PET-OMat-S (machine-learned potential) run on Co₄Pd₃Pt (Cm, #8) finished: bulk modulus = 174 GPa
GGA-PBEsol run on GdAl3C3 (P63/mmc), neutral C vacancy (3-fold site), 42-atom cell finished: near-Fermi-level density of states (DOS, window half-width ≈ 0.4 eV) = 0.135 states/eV per atom, spin polarisation near the Fermi level = -10.22 %, cell spin magnetic moment = 42.88 μB, largest local magnetic moment (spin contribution) = 6.940 μB
r2SCAN+rVV10 run on LaNi₂Si₂(100) slab (P4/nmm, #129), 6.1 Å film finished: work function Φ = 3.74 eV
r2SCAN+rVV10 run on SnSe (P2₁/m, #11), freestanding sheet, 4 layers finished: mean nearest-neighbor separation = 2.742 Å, thickness t measured between outermost atomic centres = 20.34 Å, average layer-to-layer distance = 5.794 Å